compound, symmetry, case, method, remark, result
Fe₂IrNi, P2/m, -, DFT-PBEsol, not the ground state, magnetic moment 1.34 μB/atom
hcp Au, P6₃/mmc, +0.8% equibiaxial strain in (11-20), PET-OMat-S (machine-learned potential), without LO-TO splitting, highest zone-center phonon 130 cm-1
Lu₂ScNb, Pmm2, -, LAK, doubtful: it includes the strain energy of another functional's geometry, formation energy 0.24 eV/atom
TaWMo4P6, Pmm2, +1.6% biaxial strain in the (010) plane, PET-MAD-S 1.6 (machine-learned potential), -, "energy relative to the unstrained cell 7.739 meV/atom; mean in-plane stress, positive in tension 5.202 GPa"
HfVGe₂, R-3m, -, PET-OMat-S (machine-learned potential), -, bulk modulus 131 GPa
CdV₂P₂O₁₀, Fdd2, -, PBE+U, -, magnetic moment 0.13 μB/atom
KLi2PS4, I-42m, -, DFT (LDA), -, elastic Debye temperature 349.2 K
MoSeTe, -, sheet, DFT-PBE, doubtful, electron affinity 4.22 eV
TaW₂Mo₂C₅, P3m1, at p = 4.5 GPa, DFT-PBEsol, -, density of states within about 0.2 eV of the Fermi level 0.286 states/eV per atom
Na₁₂Au₂CuAgO₈, Amm2, -1% equibiaxial strain in (001), DFT-PBE, -, longest distance from O to its first shell of neighbours 2.438 Å; strain normal to the (001) plane 0.457 %
double perovskite Sr₂GaTaO₆, Fm-3m, -, DFT-PBEsol, -, calculated band gap 3.99 eV
InGa₂P₂As, P3m1, -, r2SCAN+D3(BJ), -, hole mass (harmonic mean over directions) 0.179 m_e
CsCdClI₂, Pmmm, +1% equibiaxial strain in (010), DFT-PBE, -, electron effective mass 0.27 m_e
SbVAs₂F₂, P-6m2, -3% equibiaxial strain in (0001), vdW-DF-cx, -, density of states within about 0.2 eV of the Fermi level 0.369 states/eV per atom
BaCaTi₂O₆, Amm2, -, SevenNet-0 (machine-learned potential), -, volume 12.7 Å³/atom
SrCaHf₂O₆, P4/mmm, -, DFT-HSE06, -, calculated smallest direct gap 5.386 eV
Al₂PAs, R3m, -, PBE0@PBE, -, calculated band gap 2.69 eV
W₃MoS₂Se₆, P3m1, +1.2% strain applied along the [11-20] axis, GFN1-xTB (tight binding), -, "hole mass (harmonic mean over directions) 0.756 m_e; energy relative to the unstrained cell 1.356 meV/atom; uniaxial stress, positive in tension 1.931 GPa"
PdFe, Pm-3m, -, DFT-PBEsol, not the ground state; without LO-TO splitting, highest zone-center phonon 184 cm-1
YInN₂, P4/nmm, -0.75% equibiaxial strain in (001), HSE06@PBE, -, calculated band gap 1.70 eV
AuSb, -, 2D slab, PBE+D3(BJ), doubtful, work function 4.09 eV
Mg₂GeSnN₄, Pc, +1% equibiaxial strain in (001), DFT-PBE, -, longest distance from N to its first shell of neighbours 2.186 Å; strain normal to the (001) plane -0.723 %
Co₃Pd, C2/m, FM ordering, LDA (VWN), -, density of states within about 0.2 eV of the Fermi level 1.004 states/eV per atom; mean Fermi velocity 2.989 10⁵ m/s; spin polarisation near the Fermi level -71.36 %; largest spin moment on one atom 1.731 μB
Pb₂LaVO₆, Pmm2, -, DFT-PBEsol, doubtful, electron effective mass 1.58 m_e
ScInN₂, P4/mmm, -, DFT-PBEsol, -, density 6.563 g/cm³; mean distance to the nearest neighbour 2.272 Å
Hf5CN4, R-3m, -, DFT-PBEsol, -, volume 11.5 Å³/atom
Ir₂NiRuAl₄, Cmmm, -, SevenNet-0 (machine-learned potential), without LO-TO splitting, highest zone-center phonon 388 cm-1
YSc₂Al₃N₆, C2/m, -, DFT-r2SCAN, -, electron effective mass 0.38 m_e
Cd₆S₂Se₃Te, P31m, -1.2% strain applied along the [0001] axis, Stillinger-Weber (force field), -, "energy relative to the unstrained cell 1.107 meV/atom; uniaxial stress, positive in tension -1.068 GPa"
MgZnTe2, P-4m2, -, DFT-PBEsol, without LO-TO splitting, highest zone-center phonon 274 cm-1
thenardite (Na2SO4), Fddd, "+3% biaxial strain in the (001) plane, other dimensions held", rSCAN, -, electron effective mass 0.53 m_e
HfMo₂Nb₂N₅, I4mm, -, DFT-PBEsol, -, density 9.907 g/cm³; mean distance to the nearest neighbour 2.157 Å; lattice constant a 3.072 Å; lattice constant c 22.24 Å; mean distance from the Mo site to its 6 nearest neighbours 2.211 Å